gas-phase reaction SiCl3N(C(CH3)(NCH(CH3)2))(CH(CH3)2) → SiCl3N(C(CH3)(NCHCH3))(CH(CH3)2) + CH3 by r²SCAN-D4//PBE0-D3(BJ) (remark: not checked against measurements) -> ΔH_298K of reaction 276.8 kJ mol⁻¹
the gas-phase reaction TaEt5 + NH3 → TaEt4(NH2) + C2H6 by CCSD(T)//PBE0-D3(BJ) (remark: not checked against measurements) -> ΔH_298K for the reaction -112.2 kJ mol⁻¹